compound & case & functional & remark & intrinsic coercive field from max. dE/dP along the path, forward switching [MV/cm] & backward intrinsic coercive field (maximum-slope estimate from the switching path) [MV/cm] \\
\hline
polar orthorhombic (Pca21) HfO2 & (011) film at 0% biaxial strain, uniform polarization reversal with the polar and spacer layers swapping roles & PBEsol & the same calculation in r2SCAN+rVV10 missed its lab check; real films switch at far lower fields & 18.6 & 18.5 \\
cation–anion codoped Pca2₁ Hf$_{0.5}$Zr$_{0.5}$O$_2$ (Y on 6.25% of cation sites, F on 3.12% of anion sites) & zero stress, single Hf$_{15}$Zr$_{15}$Y$_2$O$_{62}$F$_2$ SQS cell, homogeneous polarization switching with polar and spacer layers interchanged & PBEsol & the same calculation in r2SCAN+rVV10 missed its lab check; real films switch at far lower fields & 13.7 & 8.5 \\
polar Pca2₁ phase of Hf$_{0.5}$Zr$_{0.5}$O$_2$ with 6.25 cat.% Ca and compensating vacancies on 3.12% of O sites & stress-free, single Hf$_{15}$Zr$_{15}$Ca$_2$O$_{62}$ special quasirandom structure, collective polarization reversal through the nonpolar tetragonal intermediate & PBEsol & the same calculation in r2SCAN+rVV10 missed its lab check; the tetragonal structure is distorted; real films switch at far lower fields & 11.4 & 8.8 \\
wurtzite-type AlN with indium substituted on 8.33% of the cation sites & (0001)-oriented film at -2% epitaxial strain, biaxial, one Al$_{44}$In$_4$N$_{48}$ special quasirandom structure, uniform switching through the hexagonal layered (h-BN-type) phase & r²SCAN & the same calculation in r2SCAN+rVV10 missed its lab check; real films switch at far lower fields & 49.9 & 49.9 \\
wurtzite-type Zn$_{0.67}$Mg$_{0.33}$O with beryllium substituted on 16.7% of the cation sites & stress-free, single Zn$_{24}$Mg$_{16}$Be$_8$O$_{48}$ special quasirandom structure, collective polarization reversal through the hexagonal-BN-like intermediate & r²SCAN+rVV10 & this method missed its lab check; real films switch at far lower fields & 15.8 & 15.8 \\
polar Pca2₁ phase of HfO$_2$ with 3.12 cat.% Ca and compensating vacancies on 1.56% of O sites & (001)-oriented film at -1% epitaxial strain, biaxial, one Hf$_{31}$CaO$_{63}$ special quasirandom structure, uniform switching in which polar layers become spacers and vice versa & r²SCAN+rVV10 & this method missed its lab check; real films switch at far lower fields & 15.2 & 14.6 \\
GaN (wurtzite), Zn content 16.7% and Zr content 16.7% of cation sites & stress-free, single Ga$_{32}$Zn$_8$Zr$_8$N$_{48}$ special quasirandom structure, collective polarization reversal through the hexagonal-BN-like intermediate & LDA & the same calculation in r2SCAN+rVV10 missed its lab check; real films switch at far lower fields & 23.6 & 24.7 \\
polar o-HfO$_2$ co-doped on the cation sublattice with Y (12.5%) and Nb (12.5%) & stress-free, single Hf$_{24}$Y$_4$Nb$_4$O$_{64}$ special quasirandom structure, collective polarization reversal through the nonpolar tetragonal intermediate & r²SCAN+rVV10 & this method missed its lab check; real films switch at far lower fields & 10.9 & 13.1 \\
ZrO$_2$:Si (Pca2₁, Si on 6.25% of cation sites) & (111)-oriented film at +1% epitaxial strain, biaxial, one Zr$_{30}$Si$_2$O$_{64}$ special quasirandom structure, uniform switching in which polar layers become spacers and vice versa & PBEsol & the same calculation in r2SCAN+rVV10 missed its lab check; the polar phase is strongly distorted; real films switch at far lower fields & 7.0 & 17.5 \\
wurtzite-type Al$_{0.75}$Sc$_{0.25}$N with lanthanum substituted on 2.08% of the cation sites & stress-free, single Al$_{35}$Sc$_{12}$LaN$_{48}$ special quasirandom structure, collective polarization reversal through the hexagonal-BN-like intermediate & r²SCAN+rVV10 & this method missed its lab check; real films switch at far lower fields & 19.1 & 17.8 \\
polar Pca2₁ phase of HfO$_2$ with 3.12 cat.% Ba and compensating vacancies on 1.56% of O sites & (111) layer under equibiaxial strain of -1%, one Hf$_{31}$BaO$_{63}$ special quasi-random cell, domain-wall-free switching through Pbcm with oxygen displaced across the cation layers & PBEsol & the same calculation in r2SCAN+rVV10 missed its lab check; real films switch at far lower fields & 19.2 & 21.4 \\
polar Pca2₁ phase of Hf$_{0.5}$Zr$_{0.5}$O$_2$ with 6.25 cat.% Gd and compensating vacancies on 1.56% of O sites & ε = +1% (biaxial), (111) film, Hf$_{15}$Zr$_{15}$Gd$_2$O$_{63}$ SQS supercell, uniform P reversal along the tetragonal-mediated path & LDA & the same calculation in r2SCAN+rVV10 missed its lab check; the tetragonal structure is distorted; real films switch at far lower fields & 10.0 & 7.8 \\
Y,Gd-codoped polar orthorhombic (Pca2_1) HfO$_2$ with Y on 3.12% and Gd on 3.12% of the cation sites and compensating vacancies on 1.56% of the O sites & stress-free, single Hf$_{30}$YGdO$_{63}$ special quasirandom structure, collective polarization reversal through the nonpolar tetragonal intermediate & r²SCAN+rVV10 & this method missed its lab check; the tetragonal structure is distorted; real films switch at far lower fields & 16.4 & 12.3 \\
polar orthorhombic (Pca21) ZrO2 with Y on 6.25% of the cation sites and Ta on 6.25% of the cation sites & stress-free, one quasi-random Zr28Y2Ta2O64 cell, uniform polarization reversal with oxygen crossing the cation planes, through Pbcm & PBEsol & the same calculation in r2SCAN+rVV10 missed its lab check; real films switch at far lower fields & 14.6 & 14.8 \\
polar orthorhombic (Pca21) Hf0.5Zr0.5O2 with Al on 6.25% of the cation sites and compensating vacancies on 1.56% of the O sites & (111) film at +2% biaxial strain, one quasi-random Hf15Zr15Al2O63 cell, uniform polarization reversal with the polar and spacer layers swapping roles & r²SCAN+rVV10 & this method missed its lab check; the saddle didn't fully converge; another path to the same state is lower; real films switch at far lower fields & 10.5 & 6.6 \\
polar orthorhombic (Pca21) ZrO2 with Si on 3.12% of the cation sites and uncompensated vacancies on 1.56% of the O sites & stress-free, one quasi-random Zr31SiO63 cell, uniform polarization reversal with the polar and spacer layers swapping roles & PBEsol & the same calculation in r2SCAN+rVV10 missed its lab check; real films switch at far lower fields & 10.8 & 5.0 \\
polar orthorhombic (Pca21) ZrO2 with Y on 12.5% of the cation sites, Si on 6.25% of the cation sites and compensating vacancies on 3.12% of the O sites & stress-free, one quasi-random Zr26Y4Si2O62 cell, uniform polarization reversal with oxygen crossing the cation planes, through Pbcm & r²SCAN+rVV10 & this method missed its lab check; real films switch at far lower fields & 17.9 & 24.9 \\
Pca21-phase ZrO$_2$ containing Ge on 12.5% of the cation sites, the dopants grouped on adjacent sites & zero stress, Zr$_{28}$Ge$_4$O$_{64}$ supercell, homogeneous polarization switching via the tetragonal phase & LDA & the same calculation in r2SCAN+rVV10 missed its lab check; real films switch at far lower fields & 9.0 & 23.9 \\
polar orthorhombic (Pca21) Hf0.5Zr0.5O2 with S on 3.12% of the anion sites & stress-free, one quasi-random Hf16Zr16O62S2 cell, uniform polarization reversal with oxygen crossing the cation planes, through Pbcm & PBEsol & the same calculation in r2SCAN+rVV10 missed its lab check; real films switch at far lower fields & 12.9 & 12.8 \\
wurtzite Al0.83Sc0.17N with Lu on 16.7% of the cation sites & stress-free, one quasi-random Al32Sc8Lu8N48 cell, uniform polarization reversal through the layered hexagonal structure & r²SCAN+rVV10 & this method missed its lab check; real films switch at far lower fields & 16.4 & 17.9 \\
wurtzite-type AlN with yttrium substituted on 25% of the cation sites & stress-free, single Al$_{36}$Y$_{12}$N$_{48}$ special quasirandom structure, collective polarization reversal through the hexagonal-BN-like intermediate & LDA & the same calculation in r2SCAN+rVV10 missed its lab check; real films switch at far lower fields & 23.2 & 21.1 \\
polar Pca2₁ phase of ZrO$_2$ with 18.8 cat.% Fe and compensating vacancies on 4.69% of O sites & stress-free, one Zr$_{26}$Fe$_6$O$_{61}$ SQS, homogeneous ferroelectric reversal, oxygen shifting across the cation planes via the Pbcm phase & r²SCAN+rVV10 & this method missed its lab check; real films switch at far lower fields & 13.0 & 10.7 \\
polar Pca2₁ phase of ZrO$_2$ with 3.12 cat.% Sr and compensating vacancies on 1.56% of O sites & (001)-oriented film at -1% epitaxial strain, biaxial, one Zr$_{31}$SrO$_{63}$ special quasirandom structure, uniform switching in which polar layers become spacers and vice versa & PBEsol & the same calculation in r2SCAN+rVV10 missed its lab check; real films switch at far lower fields & 8.6 & 6.9 \\
polar orthorhombic (Pca21) Hf0.5Zr0.5O2 with Gd on 6.25% of the cation sites and compensating vacancies on 1.56% of the O sites & stress-free, one quasi-random Hf15Zr15Gd2O63 cell, uniform polarization reversal through the tetragonal structure & PBEsol & the same calculation in r2SCAN+rVV10 missed its lab check; the tetragonal structure is distorted; real films switch at far lower fields & 11.2 & 7.7 \\
polar orthorhombic (Pca2_1) HfO$_2$, Zr on 50% of cation sites, dopants filling adjacent cation planes in turn, planes normal to the polar phase's c axis & shift-across path via Pbcm (O crosses the cation planes), homogeneous reversal, Hf$_{16}$Zr$_{16}$O$_{64}$ cell, zero stress & PBEsol & the same calculation in r2SCAN+rVV10 missed its lab check; real films switch at far lower fields & 16.1 & 16.1 \\
polar Pca2₁ phase of ZrO$_2$ with 6.25 cat.% Gd and compensating vacancies on 1.56% of O sites & (001)-oriented film at +3% epitaxial strain, biaxial, one Zr$_{30}$Gd$_2$O$_{63}$ special quasirandom structure, uniform switching in which polar layers become spacers and vice versa & LDA & the same calculation in r2SCAN+rVV10 missed its lab check; real films switch at far lower fields & 30.5 & 28.2 \\
wurtzite GaN with Lu on 8.33% of the cation sites & (0001) film at -1% biaxial strain, one quasi-random Ga44Lu4N48 cell, uniform polarization reversal through the layered hexagonal structure & r²SCAN & the same calculation in r2SCAN+rVV10 missed its lab check; real films switch at far lower fields & 43.3 & 43.3 \\
wurtzite-type AlN with gadolinium substituted on 8.33% of the cation sites & (0001)-oriented film at 0% epitaxial strain, biaxial, one Al$_{44}$Gd$_4$N$_{48}$ special quasirandom structure, uniform switching through the hexagonal layered (h-BN-type) phase & r²SCAN & the same calculation in r2SCAN+rVV10 missed its lab check; real films switch at far lower fields & 35.5 & 35.3 \\
wurtzite-structure AlN with an overall cation-site Sc fraction of 50% and the dopants placed only in every other basal plane & Al$_{24}$Sc$_{24}$N$_{48}$ cell relaxed to zero stress, spatially uniform P reversal passing through the layered hexagonal configuration & LDA & the same calculation in r2SCAN+rVV10 missed its lab check; real films switch at far lower fields & 6.9 & 6.9 \\
Gd,Ti-codoped polar orthorhombic (Pca2_1) ZrO$_2$ with Gd on 6.25% and Ti on 3.12% of the cation sites and compensating vacancies on 1.56% of the O sites & stress-free, one Zr$_{29}$Gd$_2$TiO$_{63}$ SQS, homogeneous ferroelectric reversal, oxygen shifting across the cation planes via the Pbcm phase & PBEsol & the same calculation in r2SCAN+rVV10 missed its lab check; real films switch at far lower fields & 13.9 & 15.0 \\
Hf$_{0.5}$Zr$_{0.5}$O$_2$:Te (Pca2₁, Te on 6.25% of cation sites) & stress-free, single Hf$_{15}$Zr$_{15}$Te$_2$O$_{64}$ special quasirandom structure, collective polarization reversal through the nonpolar tetragonal intermediate & PBEsol & the same calculation in r2SCAN+rVV10 missed its lab check; real films switch at far lower fields & 20.1 & 16.8 \\
polar Pca2₁ phase of HfO$_2$ with 3.12 cat.% Mg and compensating vacancies on 1.56% of O sites & (111) layer under equibiaxial strain of -1%, one Hf$_{31}$MgO$_{63}$ special quasi-random cell, domain-wall-free switching through Pbcm with oxygen displaced across the cation layers & PBEsol & the same calculation in r2SCAN+rVV10 missed its lab check; real films switch at far lower fields & 17.6 & 17.6 \\